{"formula": "carbon", "sg": "Fd-3m", "case": "in shear on (111) along [1-10], other stresses relaxed", "xc": "r²SCAN", "lowest Christoffel eigenvalue ρv² over all propagation directions at 28% shear strain [GPa]": 75.0}